{"compound": "heavily vanadium-doped 3C-SiC (F-43m, doping concentration 1.5×10²¹ cm⁻³, 3.12% C-site substitution)", "system": "periodic array of neutral dopants, at the undoped r2SCAN lattice, site symmetry 3m, no spin-orbit coupling", "method": "TASK on r2SCAN geometries", "remark": "not checked against measurements; the valence band edge is ill-defined", "calculated mean position of the second-lowest majority-spin V d level in the band gap above the VBM [eV]": 1.46, "calculated bottom of the second-lowest majority-spin V d level in the gap (above the valence band edge) [eV]": 1.14, "calculated top of the second-lowest majority-spin V d level in the gap (above the valence band edge) [eV]": 1.61, "occupancy of the second-lowest-lying majority-spin V d gap state [%]": 100, "share on V of the second-lowest majority-spin V d level in the gap [%]": 64}